{"formula": "In2O3", "case": "Cu_i migration, bixbyite, q = +2, unpaired electrons: 1", "xc": "RPA+ on HSE06's orbitals", "remark": "this method missed its lab check", "migration barrier (in all three dimensions) [eV]": 0.36}
{"formula": "V2O3(SeO4)2", "sg": "C2/c", "case": "titanium on the vanadium site, in equilibrium with the phases into which the crystal would decompose", "xc": "r2SCAN with HSE06 band edges", "remark": "further charges may be stable", "formation energy with Fermi level in mid gap [eV]": 1.34}
{"formula": "Sr3AgGa", "sg": "Cmcm", "xc": "r2SCAN+rVV10", "exfoliation energy [meV/Å²]": 49.8, "exfoliation energy [meV/atom]": 153, "layer states at Fermi level [per eV per atom]": 0.51, "layer work function [eV]": 2.80, "layer thickness between outermost nuclei [Å]": 7.48}
{"formula": "Ho2Si4CN6", "sg": "P21/c", "case": "P on Si's site, site 4e at 0.5 0.52 0.25, in the growth that favours it most", "xc": "r2SCAN with HSE06 band edges", "remark": "further charges may be stable", "formation energy with Fermi level in mid gap [eV]": 0.93}
{"formula": "(11-21)-oriented LuAgPb surface", "sg": "P-62m", "case": "terminated by a half-occupied layer of AgPb over Lu", "xc": "r2SCAN", "work function [eV]": 3.93}
{"formula": "Ge2VI6", "sg": "C2/m", "xc": "r2SCAN+U+rVV10", "exfoliation energy [meV/Å²]": 13.2, "exfoliation energy [meV/atom]": 66, "layer ionisation energy [eV]": 5.60}
{"formula": "YCuTeS", "sg": "P2_1/c", "case": "iron on the copper site", "xc": "r2SCAN with HSE06 band edges", "remark": "further charges may be stable", "zero phonon line (hole capture at charge 0) [eV]": 0.71, "relaxation energy (hole capture at charge 0) [eV]": 0.16, "mean phonon energy (hole capture at charge 0) [meV]": 18, "lower bound on the Huang Rhys factor (hole capture at charge 0)": 9.2, "classical barrier to nonradiative capture (hole capture at charge 0) [eV]": 0.45, "emission peak if radiative (hole capture at charge 0) [eV]": 0.55}
{"formula": "CdTe", "sg": "P6_422", "case": "tellurium-site vacancy", "xc": "HSE06", "remark": "further charges may be stable", "transition level above valence band (+2/+1) [eV]": 0.90, "transition level below conduction band (+2/+1) [eV]": 0.01, "transition level above valence band (+1/0) [eV]": 0.92, "transition level below conduction band (+1/0) [eV]": 0.00}
{"formula": "Ca2SnI6", "sg": "P-31m", "xc": "r2SCAN+rVV10", "exfoliation energy [meV/Å²]": 10.8, "exfoliation energy [meV/atom]": 63, "layer ionisation energy [eV]": 6.27}
{"formula": "(100)-oriented Ba2Ge2Te5 surface", "sg": "Pna2_1", "case": "terminated by 2 Te over Ba", "xc": "r2SCAN+rVV10", "surface energy [J/m2]": 0.50}
{"formula": "ZrTe5", "sg": "Cmcm", "case": "(010) surface, ending in 2 Te over Te", "xc": "r2SCAN+rVV10", "surface energy [J/m2]": 0.14}
{"formula": "GaAs", "case": "antimony on the gallium site", "xc": "DD-RSH-CAM", "emission width at 300 K (hole capture at charge +1) [eV]": 0.30}
{"formula": "As2Se3", "sg": "Pnma", "case": "interstitial H", "xc": "HSE06", "remark": "The perfect crystal gains by a distortion that a defect or a carrier set off in another calculation, so it is probably unstable at 0 K, and these numbers are for the undistorted form", "transition level above valence band (+1/-1) [eV]": 1.01, "transition level below conduction band (+1/-1) [eV]": 0.27}
{"formula": "(001)-oriented theta-Al2O3 surface", "case": "terminated by O over Al, from the bulk band edges", "xc": "r2SCAN", "electron affinity [eV]": 2.82, "observed": "Al2O3 (phase not stated): electron affinity 1.92 eV"}
{"formula": "Hf3SiO8", "sg": "I-42m", "case": "native hafnium interstitial", "xc": "r2SCAN with HSE06 band edges", "remark": "further charges may be stable", "unpaired electrons (charge +4)": 0.00, "unpaired electrons (charge +2)": 0.00, "unpaired electrons (charge +1)": 1, "unpaired electrons (charge 0)": 0.00}
{"formula": "CoPSe", "sg": "Pbca", "case": "P vacancy, in the growth that favours it most", "xc": "r2SCAN with HSE06 band edges", "formation energy with Fermi level in mid gap [eV]": 2.13}